DFT results

bare Mo(110) slab, reaction InMe3 → InMe2* + Me* (InMe3 = trimethylindium) at a full inhibitor layer of aniline (bound by aniline → C6H6N* + ½ H2; 2.6 per nm²), less one molecule per cell,, A = 1.54 nm², P = 10 Pa by transition-state theory on r2SCAN+rVV10 (remark: not checked against measurements; an upper limit; with estimated vibrations) -> log10 of the reaction probability per impingement at T = 250 °C 0.0